First-principles data

monoclinic ZrO$_2$ (P2$_1$/c), scandium substituting for zirconium paired with an oxygen monovacancy, charge 0, spin 1/2, on the O site with 3 Zr at a mean 2.09 Å, about C1 symmetry, nucleus: Zr with 7 O at 2.06 to 2.27 Å, 3.4 Å from the atom with the most spin / DD-PBE0 on HSE06 geometries (remark: hardly checked against measurements for such a metal; the orbital term is left out, and may be large; the isotropic part lacks core polarization) / axial hyperfine parameter b of ⁹¹Zr (defined by A∥ = a + 2b) -0.43 MHz